Calculations on BaSrCa₂Sb₂O (space group I4mm) with r2SCAN meta-GGA yield a hole mass (harmonic mean over directions) of 0.266 m_e.

Calculations on chalcopyrite magnesium silicon arsenide (+1.5% equibiaxial strain in (001)) with DFT-LDA (remark: without LO-TO splitting) yield a highest zone-center phonon frequency of 393 cm-1.

With r2SCAN+D3(BJ), we obtain for AsP₃Te₆ (space group Cm) a highest zone-centre vibration of the computed cell of 304.4 cm⁻¹ and an energy of mixing from As2Te3 and P2Te3 in the C2/m structure of 1.292 meV/atom.

With DFT-LDA, we obtain for MgYAuAg (space group F4̄3m) a lowest optical phonon at the zone centre (negative if imaginary) of 68.75 cm⁻¹.

Calculations on TaPO₅ (space group P4/nmm) (at a pressure of 20 GPa) with GGA-PBEsol yield a lowest optical phonon at the zone centre (negative if imaginary) of -162.4 cm⁻¹, a mean electronic relative permittivity of 4.190, a long-wavelength refractive index (mean over directions) of 2.047 and a birefringence (extraordinary less ordinary index) of 0.108.

Calculations on Pb2GeSi7 (space group Imm2) with WC yield a density of states within about 0.2 eV of the Fermi level of 0.084 states/eV per atom.

With HSE12, we obtain for GeSi₈C (space group R3m) a density of states within about 0.2 eV of the Fermi level of 0.016 states/eV per atom.

With GGA-PBEsol, we obtain for CaLa2Al2 (space group Cmmm) a density of states within about 0.2 eV of the Fermi level of 1.344 states/eV per atom, a shear modulus (Hill average) of 16.96 GPa, a Young's modulus (Hill average) of 42.97 GPa, a Drude plasma energy (mean over directions) of 2.702 eV, a resistivity times mean free path, ρλ (mean over directions) of 18.87 10⁻¹⁶ Ω m² and a Poisson's ratio (Hill average) of 0.267.

With SevenNet-0 (machine-learned potential), we obtain for Ti₄ZnC₂S (space group P6̄m2) a formation energy of -0.99 eV/atom.

Calculations on ZrSiN₂O (space group Cc) with r2SCAN meta-GGA yield a bulk modulus of 131 GPa.

With HSE06 hybrid DFT, we obtain for ordered Ge₀.₅Si₀.₅O₂ (space group I4̄) (lattice parameters set to SnSiO₄ values) a theoretical band gap of 6.17 eV.

With DFT-LDA, we obtain for LiTiPtTl (space group F4̄3m) a volume of 15.5 Å³/atom.

Calculations on CsAlSeS (space group Ama2) (under uniaxial strain of +1% in the [001] direction) with r2SCAN50 yield a theoretical band gap of 6.34 eV.

With r2SCAN+D3(BJ), we obtain for t-selenium (under uniaxial strain of +1% in the [0001] direction) a lattice constant a of 4.295 Å, a lattice constant c of 5.071 Å, a density of 4.856 g/cm³, a mean distance to the nearest neighbour of 2.388 Å, a shortest distance from Se to its first shell of neighbours of 2.388 Å and a longest distance from Se to its first shell of neighbours of 2.388 Å. When unstrained Se (grey, P3121) is measured, the density is 4.8 g/cm³ (298 K). When unstrained Se (trigonal (A8), P3121) is measured, a = 4.364, c = 4.959 Å.

Calculations on VNi (space group P4/mmm) with GGA-PBEsol yield an elastic Debye temperature of 498.4 K.

Calculations on Li₄Hf₂ZnIn₅ (space group I4/mmm) with PET-OMAD-S (machine-learned potential) yield a bulk modulus of 49 GPa.